Simulation summary

| formula | case | method | remark | minimum Si–N bond length [angstrom] | largest bond length d(Si–N) [angstrom] | r(Si_surf–F_ads) [angstrom] |
|---|---|---|---|---|---|---|
| beta-Si3N4 (0001) (clean surface) | surface Si atom (bonded to 3 N, and to F of the adsorbate; 0.4 Å below the adsorbate-free surface's top heavy atom) beside intact adsorbed CF4, surface coverage 0.67 nm⁻² | r²SCAN+rVV10 | the surface is metastable, as it has a lower form; at best metastable, as a reacted form is lower | 1.60 | 1.76 | 1.96 |